formula  symmetry  method  result
MnNbSi  P-62m  r2SCAN meta-GGA  distance between the nearest manganese and silicon atoms 2.40 Å; distance between the nearest niobium and silicon atoms 2.64 Å
CsCdMn2Br8  P-3  r2SCAN+U+rVV10  ΔHf -1.16 eV per atom
Pt3MnO6  Cmmm  r2SCAN+U shifted to the HSE06 gap  long-wavelength index of refraction 3.06; optical dielectric constant 9.39; 589 nm refractive index 3.06; birefringence Δn at long wavelengths 0.439; optical birefringence at 589 nm 0.688; direct absorption onset at α = 1 μm⁻¹ 1.46 eV
Bi3Sn3Zr10  P-62m  r2SCAN meta-GGA  Zr–Zr nearest-neighbor distance 2.85 Å; distance between the nearest zirconium and tin atoms 2.91 Å; distance between the nearest zirconium and bismuth atoms 2.96 Å
ZnRh4HfSc2  R-3m  r2SCAN meta-GGA  L* (CIELAB colour) 71; a* value 7; CIELAB yellow-blue coordinate b* 7; C* (CIELAB color) 10
pašavaite (Pb2Pd3Te2)  -  r2SCAN meta-GGA  DOS at the Fermi level (SOC included) 0.25 per eV per atom
Al5Ge  Cmmm  r2SCAN meta-GGA  R(450 nm) 91 %; R(550 nm) 90 %; R(633 nm) 89 %; R(650 nm) 88 %
BiPtLa3  Pnma  r2SCAN+rVV10  ρλ figure of merit along the worst transport axis 76.4 ×10⁻¹⁶ Ω m²
RuNiAs4  P2/m  r2SCAN meta-GGA  modulus of elasticity in shear 73.7 GPa; modulus of elasticity 187 GPa; Poisson's ratio ν 0.27; crystal density 7.64 g/cc; K 127 GPa; universal anisotropy 2.8
Mn3MgC  P4mm  r2SCAN meta-GGA  stiffness coefficient c11 199 GPa; stiffness coefficient c12 50.5 GPa; stiffness coefficient c13 37.8 GPa; stiffness coefficient c33 195 GPa; stiffness coefficient c44 72.6 GPa; stiffness coefficient c66 66.4 GPa
V2PdNiO8  P-3m1  HSE06 hybrid DFT  calculated bandgap 2.67 eV
ScRuPtZn  Pmmm  r2SCAN meta-GGA  wavelength at the reflectance minimum 690 nm; reflectivity at the dip wavelength 49 %